- ScInN$_2$ (space group R3m, #160): GGA-PBE computed bandgap 1.21 eV